initially clean a-HfO2 carrying 7.5 HCl per square nanometre, recoil ejection of HfCl4 from the surface, outward-normal kick to the whole HfCl4 group incl. shared ligands, 2 Hf-Cl and 2 Cl-Hf bonds to the surface, Hf 2.09 Å below the highest atom, 1.19 nm² cell, 0 K by r2SCAN+rVV10 on r2SCAN geometries (remark: not checked against measurements; a learned potential made the glass) -> frozen-atom removal energy (to take neutral HfCl4 far away with every atom frozen) 5.20 eV
transition state for diffusion of P into the stepped Ir(211) surface, phosphorus coverage 1.4 nm⁻², connecting the most favorable sites at most 2.15 Å and 2.15–4.3 Å beneath the surface by rev-vdW-DF2 (remark: the saddle leads to a state with a displaced host atom) -> vibrational frequency of P in the fixed host (lower of two modes across the path) 437 cm⁻¹, vibrational frequency of P in the fixed host (higher of two modes across the path) 495 cm⁻¹
zincblende GaAs, interstitial H next to the As vacancy, charge 0, Cs symmetry, local vibrational mode: the 3rd highest of 3, a bend or wag of H across its bond to Ga by r2SCAN (remark: the cell may be too small) -> isotope shift of the harmonic wavenumber (D in place of the defect's H) -137.1 cm-1, harmonic H/D wavenumber ratio (D in place of the defect's H) 1.384
surface reaction Al(dmap)Cl2* -> AlCl2* + dmap* over the Al-terminated (10-11) surface of Ni2Al3, dmap: 1-dimethylamino-2-propoxide by r2SCAN+rVV10//rev-vdW-DF2 (remark: this method puts whole depositions too far uphill) -> reaction energy (each species adsorbed separately) 0.27 eV